- BaAl2ZrO6 (space group R32): DFT (r2SCAN) enthalpy of formation -3.21 eV atom⁻¹
- TaCrC₂ (space group P4/mmm), pressure: 5 GPa: DFT-PBEsol DOS near E_F (about ±0.2 eV) 0.636 states/eV per atom, average Fermi velocity 3.115 10⁵ m/s, spin polarisation near the Fermi level 45.73 %, highest spin magnetic moment among all atomic sites 1.846 μ_B
- PdNi (space group R3̄m): PW91 net spin moment 0.52 μB per atom
- CoNiCu (space group I4mm), ε_biax = -2% in the (100) plane: DFT-PBEsol DOS near E_F (about ±0.2 eV) 0.888 states/eV per atom, average Fermi velocity 3.151 10⁵ m/s, spin polarisation near the Fermi level -64.67 %, highest spin magnetic moment among all atomic sites 1.591 μ_B, average in-plane stress (tensile positive) -8.316 GPa
- dititanium nitride (space group P3̄m1): DFT-PBEsol (remark: without LO-TO splitting) highest phonon wavenumber at q = 0 (without LO–TO splitting) 592 1/cm
- silver indium telluride (space group P4/mmm): DFT (r2SCAN) DOS near E_F (about ±0.2 eV) 0.437 states/eV per atom, average Fermi velocity 7.750 10⁵ m/s, G_VRH 24.37 GPa, Hill-averaged Young's modulus 63.89 GPa, structural energy difference relative to the I4̄2d form 141.8 meV atom⁻¹, Voigt-Reuss-Hill Poisson ratio ν_VRH 0.311
- AlGaN₂ (space group P4/mmm): SevenNet-l3i5 (machine-learned potential) bulk modulus 247 GPa
- In₆As₃SbP₂ (space group P31m), -3% strain along [0001], no Poisson relaxation: PET-OMAD-S+D3(BJ) (machine-learned potential) strain energy per atom 8.822 meV atom⁻¹, σ_uniaxial (tensile > 0) -3.524 GPa
- In₄BSb₅ (space group R3m): DFT-PBE cell volume per atom 32.9 Å³ per atom
- GeZr₄O₁₀ (space group I4/mmm): DFT-PBEsol enthalpy of formation -3.00 eV atom⁻¹
- Fe₅W₃ (space group Im3̄m): PET-OMat-S (machine-learned potential) lowest zone-center optical phonon frequency (negative if imaginary) 78.74 1/cm
- ThGeO4 (space group I41/a), -0.75% biaxial strain in the (001) plane: DFT (r2SCAN) (remark: without LO-TO splitting) highest phonon wavenumber at q = 0 (without LO–TO splitting) 781 1/cm